Computed values

crystal; space group; case; functional; remark; result
Cs3Ag2I; C2/c; -; r2SCAN+D3(BJ); doubtful: it includes the strain energy of another functional's geometry; heat of formation -0.5 eV/atom
Al3InAs3Sb(11-20) surface; No. 156; 10.4 Å slab; DFT-r2SCAN; -; E_surf 0.6 J/m²